Calculated properties

With MACE-MPA-0+D3(BJ) (machine-learned potential), we obtain for β-indium(II) selenide (P6<sub>3</sub>/mmc) (under an applied pressure of 2 GPa) a lowest optical phonon at the zone centre (negative if imaginary) of 21.10 cm⁻¹.
With PBEsol, we obtain for hawleyite (cadmium monosulfide) (+1.5% biaxial strain in (110), no Poisson relaxation) an electron effective mass of 0.11 electron masses. As measured, unstrained CdS (wurtzite, P63mc) has an electron mass of 0.21 m_e (300 K).
Calculations on trigonal Al<sub>2</sub>C<sub>2</sub>HfTa<sub>3</sub> (P3m1) with PBE yield a formation energy of -0.61 eV per atom.
With revTPSS, we obtain for trigonal C<sub>5</sub>Ge<sub>3</sub>Si<sub>5</sub>Sn<sub>3</sub> (P3m1) (ε_[1-100] = +2%, uniaxial) a density of states within about 0.4 eV of the Fermi level of 0.159 states/eV per atom.
With PBEsol, we obtain for cassiterite (tin(IV) oxide) (ε_[001] = -3%, uniaxial) a lattice constant a of 4.823 Å, a lattice constant c of 3.116 Å, a density of 6.907 g/cm³, a mean distance to the nearest neighbour of 2.048 Å, a shortest distance from Sn to its first shell of neighbours of 2.048 Å and a longest distance from Sn to its first shell of neighbours of 2.081 Å. Experiment gives unstrained SnO2 (cassiterite, P42/mnm) a = 4.73, c = 3.18 Å and a density of 6.992 g/cm³ (299 K, X-ray diffraction).
With WC, we obtain for Ni3In2Sb2 (C2/m) (+3% biaxial strain in the (001) plane) a density of states within about 0.2 eV of the Fermi level of 0.366 states/eV per atom.
Calculations on triclinic GeHf<sub>2</sub>Mg<sub>4</sub>N<sub>8</sub>Si (P1) with GLLB-SC yield an electron effective mass of 0.34 electron masses.
With MACE-MPA-0 (machine-learned potential), we obtain for monoclinic CoHf<sub>2</sub>PtSi<sub>4</sub> (Pm) (+3% biaxial strain parallel to (001)) (remark: doubtful: it relaxed to a cell whose proportions differ from the given one's by over 8%) a volume of 16.1 Å³ per atom.
Calculations on tetragonal Ag<sub>2</sub>AsKO<sub>4</sub> (I-42m) (+3% axial strain along [110] at fixed cross-section) with PBE yield an energy relative to the unstrained cell of 3.056 meV/atom and a uniaxial stress, positive in tension of 2.191 GPa.
With RPBE, we obtain for half-Heusler AuScSn (F-43m) (ε_[001] = -1.5%, uniaxial) a lowest optical phonon at the zone centre (negative if imaginary) of 141.7 cm⁻¹.
With GFN1-xTB (tight binding), we obtain for CuAu-ordered GaP<sub>0.5</sub>As<sub>0.5</sub> an elastic constant C44 of 39.54 GPa, a Poisson's ratio (Hill average) of 0.281, a Vickers hardness (empirical estimate) of 4.867 GPa, a longitudinal speed of sound in a polycrystal of 4.907 km/s, a transverse speed of sound in a polycrystal of 2.708 km/s and an elastic Debye temperature of 315.1 K.
With PBEsol, we obtain for orthorhombic AuCuSn<sub>8</sub> (C222) (ε_[100] = +2%, uniaxial) a longest distance from Au to its first shell of neighbours of 2.917 Å and a mean transverse strain of -0.677 %.
Calculations on a 2D slab of GaInSSe with r²SCAN yield an electron affinity of 4.53 eV.
With GLLB-SC, we obtain for Na2CO3 (C2/m) (+3% biaxial strain in the (010) plane) a calculated band gap of 7.92 eV.
With HSE06@PBE, we obtain for trigonal BaBi<sub>2</sub>Mg<sub>2</sub> (P-3m1) a calculated smallest direct gap of 1.194 eV.
Calculations on hexagonal P<sub>6</sub>Ta<sub>5</sub> (P6<sub>3</sub>/mcm) with LDA yield a density of states within about 0.4 eV of the Fermi level of 0.425 states/eV per atom.
Calculations on Bi2FeAlO6 (R3) (+2% (0001) biaxial strain) with r²SCAN (remark: not the ground state) yield a volume of 12.2 Å³ per atom.
Calculations on cubic perovskite yttrium monoaluminate with PBE yield a bulk modulus of 201 GPa. In the lab, YAlO3 (Pnma) shows a bulk modulus of 192 GPa.
With PET-OMat-S+D3(BJ) (machine-learned potential), we obtain for hexagonal La<sub>2</sub>SSe<sub>2</sub> (P-6m2) a lowest optical phonon at the zone centre (negative if imaginary) of -58.48 cm⁻¹.
Calculations on trigonal Re<sub>2</sub>SSe<sub>2</sub>Te (P-3m1) with PBE+D3(BJ) yield a volume of 19.8 Å³ per atom.
With PBE, we obtain for cubic platinum monogermanide (F-43m) (fixed SnGe cell) a mean distance to the nearest neighbour of 2.687 Å and a mean distance from the Pt site to its 4 nearest neighbours of 2.687 Å.
Calculations on trigonal AlInN<sub>4</sub>Y<sub>2</sub> (P3m1) (P3m1 chemical order, 10% hetero-pairs) with HSEsol yield a calculated band gap of 1.96 eV.
Calculations on W2N (I41/amd) with SCAN yield a density of states within about 0.2 eV of the Fermi level of 0.542 states/eV per atom.
With PBE+D3(BJ), we obtain for orthorhombic diantimony tritelluride (Pnma) (+3% biaxial strain in (100), no Poisson relaxation) (remark: doubtful) a calculated band gap of 0.49 eV. Measurements on unstrained Sb2Te3 (rhombohedral, R-3m) find a band gap of 0.3 eV.
With PET-OMAD-S (machine-learned potential), we obtain for TaNb2WP4 (R3m) a formation energy of -0.45 eV per atom.
Calculations on WMoS4 (P-6m2) (at 2 GPa) with MACE-MPA-0+D3(BJ) (machine-learned potential) yield a volume of 17.3 Å³ per atom.
With r²SCAN, we obtain for CdTe (I-4m2) (on the lattice of HgTe) a mean Fermi velocity of 12.33 10⁵ m/s.
With PBEsol, we obtain for monoclinic Al<sub>2</sub>As<sub>4</sub>Ga<sub>4</sub>PSb (C2) a volume of 23.2 Å³ per atom.
With PBEsol, we obtain for tetragonal C<sub>3</sub>GePb<sub>4</sub> (P-4m2) a density of states within about 0.2 eV of the Fermi level of 0.181 states/eV per atom.
With PBEsol, we obtain for orthorhombic PtSiW (Pnma) a bulk modulus of 267 GPa.
Calculations on trigonal N<sub>4</sub>TaW<sub>3</sub> (P-3m1) with r²SCAN yield a density of states within about 0.2 eV of the Fermi level of 0.279 states/eV per atom.
With PBEsol+D3(BJ), we obtain for AgIn4AuSn4 (C2) a density of states within about 0.2 eV of the Fermi level of 0.433 states/eV per atom.